## Be2Si2Bi3Sb (space group C2)
SevenNet-l3i5 (machine-learned potential) results
formation energy: 0.29 eV/atom

## Cu2Ga2SeSTe2 (space group C2)
r2SCAN+D3(BJ)-ATM results
formation energy: -0.45 eV/atom

## Ga7Sb5As2 (space group R3m)
PET-MAD-S 1.6 (machine-learned potential) results
formation energy: -0.27 eV/atom

## LaPdP (space group P-6m2)
r2SCAN-L results
formation energy: -1.35 eV/atom

## Y2ZrC2N (space group C2/m)
LDA results
remark: doubtful: it includes the strain energy of another functional's geometry
formation energy: -0.91 eV/atom

## W2Nb2CN3 (space group Amm2)
BEEF-vdW results
remark: doubtful: it includes the strain energy of another functional's geometry
formation energy: -0.61 eV/atom

## K5PS (space group P4/mmm)
HSE06 results
formation energy: -0.58 eV/atom

## NaRa2O6Cl (space group Fm-3m)
TM results
formation energy: -1.33 eV/atom